{"compound": "elementary step SiH₂* + * → SiH* + H* on NbSi₂(101̄2) with Si termination", "method": "optB88-vdW//rev-vdW-DF2", "remark": "the same calculation in rev-vdW-DF2 missed its lab check", "forward barrier Ea,fwd, referenced to the adsorbed reactant [eV]": 0.04}
{"compound": "the reaction Hf(HCl)NCl2* → HfNCl2* + HCl* on Hf/N-terminated HfN(100)", "method": "r2SCAN+rVV10//rev-vdW-DF2", "remark": "the same calculation in rev-vdW-DF2 missed its lab check; freeing the products takes more than this barrier; a reactant or product has no intact minimum", "forward barrier Ea,fwd, referenced to the adsorbed reactant [eV]": 0.10}
{"compound": "the reaction CHCHCCH* → CHCHCC* + H* on Co/Si-terminated CoSi2(110)", "method": "rev-vdW-DF2", "remark": "this method missed its lab check", "forward barrier Ea,fwd, referenced to the adsorbed reactant [eV]": 1.75}
{"compound": "step Al(acac)Cl₂_ad → Al(acac)Cl_ad + Cl_ad on the Al/Ir-terminated IrAl(110) slab", "system": "acac: acetylacetonate", "method": "optB88-vdW//rev-vdW-DF2", "remark": "the same calculation in rev-vdW-DF2 missed its lab check", "forward barrier Ea,fwd, referenced to the adsorbed reactant [eV]": 0.40, "energy of the activated complex relative to the reactant in the gas phase [eV]": -1.38}